r2SCAN+U+rVV10 shifted to the HSE06 gap run on orthorhombic LiMnIn2Cl5 (space group No. 36) finished: refractive index at 589 nm for light polarized along a = 2.34, n (E ∥ b, λ = 589 nm) = 2.14, refractive index nc at 589 nm = 2.14
r2SCAN+rVV10 run on triclinic BiAuCl6 (space group No. 2) finished: elastic constant C24 = -0.3 GPa, elastic constant C25 = 0.4 GPa, elastic constant C26 = 0.6 GPa, elastic constant C34 = 2.1 GPa, elastic constant C35 = 1.0 GPa, elastic constant C36 = 0.0 GPa
r2SCAN+rVV10 run on triclinic C20H12O5W (space group No. 2) finished: calculated minimum direct band gap with spin-orbit coupling = 1.62 eV
r2SCAN run on monoclinic KGd(SO4)2·H2O (space group No. 14) finished: occupation n_3p per K atom = 6.0, occupied K 3p band center relative to the valence band maximum = -10.83 eV, occupation n_5d per Gd atom = 1.1, occupied Gd 5d band center relative to the valence band maximum = -3.99 eV, occupation n_4f per Gd atom = 7.1, occupied Gd 4f band center relative to the valence band maximum = -2.44 eV
r2SCAN run on HfFeCoIn (space group F-43m) finished: volume scaling exponent of the magnetic moment = 1.46, bulk modulus of elasticity = 130 GPa
r2SCAN+rVV10 run on CsTl2CaCl5 (space group Immm) finished: average Bader charge of Cs = 0.89 e, average Bader charge of Tl = 0.75 e, average Bader charge of Ca = 1.57 e, average Bader charge of Cl = -0.79 e
r2SCAN+U run on tetragonal NaBiCu2F8 (space group No. 97) finished: Bi quadrupolar coupling constant CQ (absolute value) = 34.0 MHz, highest-frequency Bi NQR line = 5.67 MHz, EFG Vzz (Cu) = -16.6 ×10²¹ V/m², copper electric field gradient (EFG) asymmetry parameter = 0.04, Cu quadrupolar coupling constant CQ (absolute value) = 88.4 MHz, highest-frequency Cu NQR line = 44.2 MHz
r2SCAN+rVV10 run on Ba4N2HCl (space group R-3m) finished: band gap pressure coefficient = -59.3 meV/GPa, calculated band gap volume deformation potential = 2.42 eV, calculated rate of change of the minimum vertical gap with the natural logarithm of volume = 2.22 eV, bulk modulus of elasticity = 40.8 GPa
r2SCAN run on rhombohedral Mn4Co8Ga3Ge (space group No. 166) finished: minimum cobalt–germanium bond distance d_min = 2.43 Å, minimum manganese–cobalt bond distance d_min = 2.43 Å, minimum cobalt–gallium bond distance d_min = 2.46 Å
r2SCAN+rVV10 shifted to the HSE06 gap run on monoclinic Rb3KCe2Se6 (space group No. 12) finished: RI (long-wavelength limit) = 2.31, high-frequency dielectric constant = 5.36, refractive index n (λ = 589 nm) = 2.86, long-wavelength Δn = 0.254, birefringence value (Δn) at λ = 589 nm = 0.671, photon energy hν at the 1 per micron onset of direct absorption = 2.02 eV
r2SCAN shifted to the HSE06 gap run on Na2LiVS4 (space group Pmn21) finished: calculated blueshift of the absorption onset from the bandgap = 0.21 eV, photon energy hν at the 10 per micron onset of direct absorption = 2.67 eV, α at 589 nm (direct transitions only) = 0.00 per μm, limiting efficiency of a 0.5-micrometre-thick solar cell based on the direct absorption spectrum = 13.5 %
HSE06 run on monoclinic Tl3NdSb2Se6 (space group No. 12) (remark: 4f levels left out) finished: calculated energy band gap = 1.1 eV